{"compound": "wurtzite AlN with Mg on 6.25% of the cation sites and compensating vacancies on 2.08% of the N sites", "system": "stress-free, one quasi-random Al45Mg3N47 cell, uniform polarization reversal through the layered hexagonal structure", "method": "r2SCAN+rVV10", "volume per cation at the transition state [Å^3]": 19.98, "c/a ratio in the transition-state geometry": 1.314, "computed band gap (at the transition state) [eV]": 1.14}
{"compound": "Lu:ZrO2 in the antipolar Pbca phase, 6.25 cation% Lu, with compensating V_O on 1.56% of O sites", "system": "in-plane cell vectors of the polar phase's (111) plane scaled by +2% biaxial strain, own orientation of lowest energy, one special quasi-random Zr30Lu2O63 cell", "method": "r2SCAN+rVV10", "cell volume normalized per cation site [Å^3]": 34.72, "in-plane film stress, averaged over the two in-plane directions (tensile > 0) [GPa]": 7.1}
{"compound": "HfO2:Gd (Pca2₁, 6.25% cation-site substitution, 1.56% of O sites vacant for charge balance)", "system": "in-plane cell vectors of the polar phase's (001) plane scaled by +3% biaxial strain, own orientation of lowest energy, one special quasi-random Hf30Gd2O63 cell", "method": "r2SCAN+rVV10", "cell volume normalized per cation site [Å^3]": 34.73, "in-plane film stress, averaged over the two in-plane directions (tensile > 0) [GPa]": 8.2}
{"compound": "Zn-Zr co-doped wurtzite AlN with 16.7% Zn and 16.7% Zr on the cation sites", "system": "uniform switching path through layered-hexagonal, (0001) film, ε_biax = +2%, one quasirandom Al32Zn8Zr8N48 cell", "method": "r2SCAN+rVV10", "volume per cation at the transition state [Å^3]": 21.14, "c/a ratio in the transition-state geometry": 1.377, "computed band gap (at the transition state) [eV]": 0.89}
{"compound": "cation-codoped polar orthorhombic ZrO2 containing La (3.12% of cation sites) and V (3.12% of cation sites)", "system": "zero external stress, one special quasi-random Zr30LaVO64 cell, domain-wall-free switching with interchange of the spacer and polar layers", "method": "r2SCAN+rVV10", "volume per cation at the transition state [Å^3]": 34.32, "computed band gap (at the transition state) [eV]": 2.46}
{"compound": "layered hexagonal (held flat) Al0.67Sc0.33N with Zn on 2.08% of the cation sites and O on 2.08% of the anion sites", "system": "stress-free, one quasi-random Al31Sc16ZnN47O cell", "method": "r2SCAN+rVV10", "cell volume normalized per cation site [Å^3]": 21.85, "c/a axial ratio": 1.254}
{"compound": "wurtzite Zn0.67Mg0.33O with Sr on 16.7% of the cation sites", "system": "stress-free, one quasi-random Zn24Mg16Sr8O48 cell, lowest unconstrained path found for polarization reversal in 48 formula units", "method": "r2SCAN+rVV10", "volume per cation at the transition state [Å^3]": 26.12, "c/a ratio in the transition-state geometry": 1.563, "computed band gap (at the transition state) [eV]": 2.23}
{"compound": "AlN in the NaCl (B1) structure containing 8.33% magnesium and 8.33% germanium on the metal sites", "system": "no applied stress, one SQS realization with cell contents Al40Mg4Ge4N48", "method": "r2SCAN+rVV10", "cell volume normalized per cation site [Å^3]": 16.80}
{"compound": "wurtzite ZnO with Cd on 25% of the cation sites", "system": "(0001) film at +2% biaxial strain, one quasi-random Zn36Cd12O48 cell, uniform polarization reversal through the layered hexagonal structure", "method": "r2SCAN+rVV10", "volume per cation at the transition state [Å^3]": 23.75, "c/a ratio in the transition-state geometry": 1.413, "computed band gap (at the transition state) [eV]": 0.96}
{"compound": "(Zn, Hf) co-doped layered hexagonal GaN with 8.33% Zn and 8.33% Hf on the cation sites, layers held flat", "system": "εxx = εyy = -2% referred to the wurtzite phase's (0001) plane, one SQS realization, Ga40Zn4Hf4N48", "method": "r2SCAN+rVV10", "cell volume normalized per cation site [Å^3]": 22.58, "c/a axial ratio": 1.660, "in-plane film stress, averaged over the two in-plane directions (tensile > 0) [GPa]": -27.9}
{"compound": "Hf0.75Zr0.25O2:Gd (Pca2₁, 12.5% cation-site substitution, 3.12% of O sites vacant for charge balance)", "system": "zero stress, single Hf21Zr7Gd4O62 SQS, homogeneous polarization switching via Pbcm, O ions crossing the cation planes", "method": "r2SCAN+rVV10", "remark": "4f levels left out", "volume per cation at the transition state [Å^3]": 33.69, "computed band gap (at the transition state) [eV]": 3.66}
{"compound": "HfO2:Y (Pca2₁, 12.5% cation-site substitution, 3.12% of O sites vacant for charge balance)", "system": "(001) film, 0% biaxial strain, Hf28Y4O62 SQS cell, homogeneous polarization switching with polar and spacer layers interchanged", "method": "r2SCAN+rVV10", "volume per cation at the transition state [Å^3]": 33.80, "computed band gap (at the transition state) [eV]": 4.47}